Calculated properties

Si migration along the Si⁰–Si²⁺–O path at the Si(001)/SiO2 interface under +7.0% strain (model B, entry 46, Si–Si = 2.34 Å, ∠Si–O–Si = 150°) by hybrid DFT (HSE06) → formation energy with respect to the atom in crystalline silicon 3.09 eV, total-energy change for the migration step 0.189 eV